PBE run on In3O6Sc in Cm, #8 finished: calculated E_gap = 1.57 eV
PBE run on BrCrN in Cmmm, #65, at 6 GPa finished: total magnetic moment per atom = 0.59 Bohr magnetons per atom
PBEsol run on CCa2LaP in P4mm, #99, +0.75% biaxial strain in the (001) plane finished: average volume per atom = 24.7 Å3/atom
r2SCAN run on ordered Sn0.25Si1.25Ge0.5C in P3m1, #156 finished: electronic DOS in a window of about ±0.4 eV centered on the Fermi energy = 0.124 states/eV per atom
rev-vdW-DF2 run on As2W in I4/mmm, #139 finished: calculated E_gap = 0.00 eV
PBE run on Ca2O6PtTi in C2/m, #12, +1% biaxial strain in the (010) plane finished: average electron effective mass = 0.84 m_e
r2SCAN run on Pb2CuMgO4 in P4/mmm finished: electronic DOS in a window of about ±0.2 eV centered on the Fermi energy = 0.140 states/eV per atom
PBE0@PBE run on Pb3F5Cl in Cmc21, at 4.5 GPa finished: calculated E_gap = 5.53 eV
PBEsol run on BaHfO6SnSr in P4_2/mmc, #131, -4.5% biaxial strain in the (001) plane finished: average volume per atom = 13.0 Å3/atom
PET-OMat-S (machine-learned potential) run on Ba2NbO6Ti in P4/mmm, #123 finished: average volume per atom = 13.8 Å3/atom
HSE06@PBE run on TaNbO5 in I4mm finished: calculated E_gap = 3.17 eV
PBE run on TaNbMo2P4 in Imm2, +1.6% biaxial strain in the (100) plane finished: calculated E_gap = 0.00 eV
MACE-MPA-0 (machine-learned potential) run on AuCoLi2Mg4 in R-3m, #166, +2.4% uniaxial strain along [0001] finished: energy relative to the unstrained structure = 2.616 meV atom⁻¹, σ (uniaxial, tension positive) = 1.996 GPa
r2SCAN run on N8Nb5Ta2V in P3m1, #156, at 3 GPa finished: a = 3.131 angstrom, lattice parameter c = 23.74 angstrom, D_calc = 8.152 g/cm^3, mean nearest-neighbour distance = 1.948 angstrom, shortest bond length from V to its first coordination sphere = 1.846 angstrom, largest V–ligand distance in the first coordination shell = 1.911 angstrom
PBE run on Al3FeSc2 in R-3m, #166 finished: D_calc = 3.688 g/cm^3, mean nearest-neighbour distance = 2.732 angstrom, a = 5.307 angstrom, lattice parameter c = 12.56 angstrom, average Sc-site bond length (16 nearest neighbors) = 3.111 angstrom
PBEsol run on hcp Mg in P63/mmc, +1% biaxial strain in the (0001) plane finished: electronic DOS in a window of about ±0.2 eV centered on the Fermi energy = 0.415 states/eV per atom, average vF = 10.00 10⁵ m/s, energy relative to the unstrained structure = 1.032 meV atom⁻¹, avg. in-plane stress (+ = tension) = 0.747 GPa